| Formula | System | Theory | Remark | Result |
|---|---|---|---|---|
| Si(100)-(2×1), with one H on each dimer atom | etch step (*Si)2(*SiH)SiBr + HBr(g) → (*Si)2SiBr2 + *SiH2 (HBr breaking the Si-Si dimer bond), 1.18 nm² cell | HSE06-D3(BJ)//r²SCAN+rVV10 | its k-points omit Γ, so the gap may be too wide | calculated energy gap Eg of the thin slab with its surface states prior to the reaction 2.10 eV; highest occupied orbital energy of the initial slab on the absolute vacuum scale -5.72 eV; E_LUMO (slab, before reaction, vs. vacuum) -3.61 eV; calculated thin-slab band gap including surface states after the reaction step and removal of any gaseous product 2.16 eV; E_HOMO of the reacted slab (E_vac = 0, any gas product removed) -5.67 eV; E_LUMO − E_vac of the slab (after the step, any gaseous product desorbed) -3.51 eV |
| amorphous SiO2 surface with 1.4 free OH/nm² | etch step (*O)3Si(OH) + H2O(g) → (*O)2Si(OH)2 + *OH (H2O breaking the Si-O back bond, with a neighbouring group of the surface as the proton's relay), reaction site: Si, initial bonds to O: 1.62, 1.64, 1.64 and 1.66 Å, bond broken: 1.64 Å, cell area: 1.45 nm² | HSE06-D3(BJ)//r²SCAN+rVV10 | one patch of a glass that a learned potential made; one site of one small amorphous model; other bonds change too; the product has a lower form; the surface is metastable, as it has a lower form | calculated energy gap Eg of the thin slab with its surface states after reaction, before product desorption 6.99 eV |
| β-Si3N4(0001) slab capped with 6.0 OH/nm² and 6.0 NH/nm² | etch step (*N)2(*NH)SiF + H2O(g) → (*N)2SiF(OH)···*NH2 (H2O adding across the Si-N back bond (to *NH)), in-plane cell area of 1.50 nm² | HSE06-D3(BJ)//r²SCAN+rVV10 | one edge is a state of the slab's back; the surface is metastable, as it has a lower form | calculated energy gap Eg of the thin slab with its surface states prior to the reaction 4.99 eV; highest occupied orbital energy of the initial slab on the absolute vacuum scale -7.22 eV; E_LUMO (slab, before reaction, vs. vacuum) -2.22 eV; calculated band gap of the thin slab at the transition state, including surface states 5.03 eV; calculated energy gap Eg of the thin slab with its surface states after reaction, before product desorption 5.01 eV |